Simulation summary

## SnSiGe₂ (R3m)
LDA results
near-Fermi-level density of states (DOS, window half-width ≈ 0.4 eV): 0.087 states/eV per atom

## Co3NiSi8 (Pmmm)
LDA results
near-Fermi-level density of states (DOS, window half-width ≈ 0.4 eV): 0.274 states/eV per atom

## HfTa₂C₃ (P2/m), substitutional Nb on the Ta site (site 2 of 3), doped with 25% niobium
PBE results
near-Fermi-level density of states (DOS, window half-width ≈ 0.4 eV): 0.289 states/eV per atom

## ThSc3As4 (Pm-3m), Sn substituting for As (next to 6 Sc), 12.5% Sn
r²SCAN results
near-Fermi-level density of states (DOS, window half-width ≈ 0.4 eV): 0.258 states/eV per atom

## TiRuO4 (P-421m), neutral Ru vacancy, 24-atom cell
PBE results
near-Fermi-level density of states (DOS, window half-width ≈ 0.4 eV): 0.523 states/eV per atom

## A15 Mo3Si (Pm-3n)
PBE results
near-Fermi-level density of states (DOS, window half-width ≈ 0.4 eV): 0.482 states/eV per atom

## PtPdGeSi (Pmn2₁), neutral N in an interstitial position, supercell size: 32 atoms
PBE results
near-Fermi-level density of states (DOS, window half-width ≈ 0.4 eV): 0.256 states/eV per atom

## GaAlNAs (R3m), Si substituting for Ga, 1 in 7
PBE results
near-Fermi-level density of states (DOS, window half-width ≈ 0.4 eV): 0.137 states/eV per atom